Calculated properties

[GGA-PBEsol] molybdenum [Im-3m, #229], under [100] uniaxial compressive stress (remark: not checked against measurements): ideal compressive strength (first maximum of the true stress) = 39.8 GPa, engineering compressive strain at the ideal compressive strength = 11 %
[r²SCAN + T-matrix and Boltzmann transport] c-boron nitride, indium incorporated on the boron sublattice, 1 × 10²⁰ neutral defects per cubic centimeter (remark: this method missed its lab check): phonon thermal conductivity at 300 K with the defect's mass mismatch but unchanged force constants = 331 W m⁻¹ K⁻¹, LTC at 300 K with the defect modelled solely by changes in interatomic force constants = 419 W m⁻¹ K⁻¹
[rev-vdW-DF2 with spin-orbit coupling] stack of α-In2Se3-type Ga2Se3 (fourfold side up), α-In2Se3-type Ga2Se3 (fourfold side down) and α-In2Se3-type Ga2Se3 (fourfold side up) (bottom to top) in AcBbA BcCaB CbAaC stacking, stacking listed bottom to top, anions in uppercase (remark: not checked against measurements): V_2 − V_1 (mean electrostatic potential at each layer's atoms, layers numbered from the bottom) = -14.6 mV, V_3 − V_2 (mean electrostatic potential at each layer's atoms, layers numbered from the bottom) = 51.6 mV
[RPBE] Ta diffusion in the fcc Cu matrix, away from grain boundaries (remark: the same calculation in r2SCAN missed its lab check): E_a (diffusion, incl. any defect formation) = 1.76 eV
[r²SCAN + spin-orbit coupling] Zr2NiAs2 [P6_3/mmc, #194], geometry optimized at the r²SCAN level: average carrier speed at the Fermi level = 4.88 ×10⁵ m/s
[B2GP-PLYP-D3(BJ)//ωB97X-D3(BJ)] gaseous MoOF⁺, triplet, cation of: fluorooxomolybdenum (remark: the singlet is spin-contaminated, so the true gap is probably about twice this): singlet–triplet electronic energy gap (E_S − E_T) = 0.27 eV
[ωB97M-V//ωB97X-D3(BJ)] the gas-phase dissociation Zr(iPr)Cl3⁻ → ZrCl3⁻ + iPr (remark: not checked against measurements; a ground state's spin is unsure): dissociation energy D_0 = 2.47 eV
[B2GP-PLYP-D3(BJ)//ωB97X-D3(BJ)] gaseous SiH2(NEt2)2, name: bis(diethylamino)silane (BDEAS) (remark: not checked against measurements): IP_vert = 7.69 eV, adiabatic IE = 7.46 eV
[HSE06 ΔSCF on r²SCAN+rVV10 geometries] hydroxylated (-111) face of monoclinic-phase HfO2 bearing 2.3 terminal and 2.3 bridging OH groups per square nanometer, O atom (bonded to H and C; donating an H bond to O) of intact adsorbed HCOOH, surface coverage 0.76 nm⁻² (remark: its lab check passed, but had no case like this; at best metastable, as a reacted form is lower): E_B(O 1s) (adsorbate-free surface E_vac = 0, calibrated to one experimental line) = 539.04 eV, O 1s relative binding energy (substrate line set to zero) = 3.85 eV
[ωB97X-D3(BJ)] gaseous GaHF, name: fluorohydridogallium: net Hirshfeld charge on the Ga atom = 0.42 e, net Hirshfeld charge on the H atom = -0.09 e, net Hirshfeld charge on the F atom = -0.33 e, Hirshfeld atomic spin population of gallium = 0.74, Hirshfeld atomic spin population of hydrogen = 0.19, Hirshfeld atomic spin population of fluorine = 0.07
[HSE06 + a hydrogenic model with r²SCAN's band mass] As2Se3 [C2/m], interstitial Na (remark: a lower state may be missing; this method missed its lab check): (0/+) defect level above the top of the valence band = 1.02 eV, (0/+) defect level below the bottom of the conduction band = 0.00 eV
[r²SCAN on r²SCAN+rVV10 geometries] B- and P-doped silica glass with B:P:Si = 3:2:14 (simulated as Si28B6P4O75), reaction B-O + HF → B-F + H-O of one molecule with one B-O bond, one site chosen for a low-lying TS, bond length 1.36 Å, attacked B neighbors: 3 O, leaving O neighbors: 1 B + 1 Si, B–O–Si angle: 139° (remark: not checked against measurements; the glass is a bond-switching model): pre-reaction complex (PRC) formation energy from the free gas molecule and the empty glass host = -0.34 eV
[r²SCAN+rVV10] a 4-atom Au cluster on TiN(111), with a full layer of NH in the places of the next N, unreacted with the surface (remark: this method missed its lab check; a larger cell may hold a lower, longer shape; an idealized termination): energy of the heaped or upright form less the flat-lying form = -0.11 eV
[CCSD(T)//ωB97X-D3(BJ)] gas-phase dissociative ionization e⁻ + InMe2(NH3) → InMe(NH3) + CH3⁺ + 2 e⁻ (remark: not checked against measurements): thermochemical threshold E_th(0 K) = 11.04 eV
[r²SCAN] cobalt disilicide [Fm-3m, #225], gold incorporated on the silicon sublattice (remark: not checked against measurements): heat of solution of gold (references: bulk Au and bulk Si) = 2.33 eV
[r²SCAN+rVV10] ZrO2 in the tetragonal P42/nmc phase with 3.12% barium and 6.25% niobium substitution on the cation sublattice, fully relaxed, single Zr29Nb2BaO64 SQS (remark: not checked against measurements; the tetragonal cell is distorted, and is tetragonal only on average; the cell is held, and may deform if free): ε_∞ (mean) = 5.14
[r²SCAN+rVV10] w-GaN:Y with Y at 16.7% of cation sites, (0001) film, ε_xx = ε_yy = 0%, single SQS cell (Ga40Y8N48), single ferroelectric domain (remark: not checked against measurements): piezoelectric coefficient e33 = 1.36 C/m2, piezoelectric coefficient e31 = -0.59 C/m2, piezoelectric coefficient e15 = -0.36 C/m2, effective piezoelectric stress coefficient e31,f of a clamped film = -1.14 C/m2
[r²SCAN] V_O–Cl complex near the a-Al2O3/bixbyite In2O3(001) interface, distance from interface 1 into the amorphous Al2O3: 1.9 Å (remark: one site in one model; includes a wider rearrangement of the stack; a lower structure may be missing; not checked against measurements): ΔE_rxn of passivation at E_F = (E_c + E_v)/2 of bixbyite In2O3 (reference: Cl2 molecules, negative = exothermic) = 0.27 eV, passivation reaction energy (negative if exothermic) from HCl, releasing 1/2 H2 (Fermi level at mid-gap of bixbyite In2O3) = 1.23 eV
[ωB97M-V//ωB97X-D3(BJ)] gas-phase dissociation SiMeCl3 → SiCl3 + CH3 (remark: not checked against measurements): energy required to break the bond at T = 0 K = 4.08 eV
[PBE0-D3(BJ)//ωB97X-D3(BJ)] the gas-phase insertion WCl5 + SiCl2 → W(SiCl3)Cl4 (remark: the same calculation in ωB97M-V missed its lab check on transition metals' reaction enthalpies; strong spin-orbit coupling is left out): enthalpy of reaction at 298 K = -167.7 kJ mol⁻¹
[LAK] ScNi4As2 [P4_2/mnm, #136], geometry optimized at the r²SCAN level: areal ballistic conductance for transport normal to the (001) plane = 0.592 ×10¹⁵ S/m², areal ballistic conductance for transport normal to the (100) plane = 0.341 ×10¹⁵ S/m², areal ballistic conductance for transport normal to the (110) plane = 0.359 ×10¹⁵ S/m², areal ballistic conductance for transport normal to the (101) plane = 0.549 ×10¹⁵ S/m², areal ballistic conductance for transport normal to the (111) plane = 0.521 ×10¹⁵ S/m²
[r²SCAN] zincite (zinc oxide), tin incorporated on the zinc sublattice complexed with gallium incorporated on the zinc sublattice, q = +1: net Bader charge of one zinc atom located 3.8 Å from the centre of the defect = 1.30 e, average Bader charge of 3 Zn atoms 4.3 Å from the defect center = 1.27 e, net Bader charge of one zinc atom located 4.4 Å from the centre of the defect = 1.27 e, average Bader charge of 2 Zn atoms 4.6 Å from the defect center = 1.27 e
[PBE0-D3(BJ)//ωB97X-D3(BJ)] gaseous ZrI3, name: zirconium triiodide: IP_vert = 7.46 eV
[r²SCAN on r²SCAN+rVV10 geometries] SiO2 glass, reaction Si-O + H2S → Si-SH + H-O of one molecule with one Si-O bond, single typical site: bond length 1.62 Å, Si under attack with 4 O neighbors, departing O with 2 Si neighbors and a bond angle of 142° (remark: not checked against measurements; a learned potential made the glass): pre-reaction complex (PRC) formation energy from the free gas molecule and the empty glass host = -0.02 eV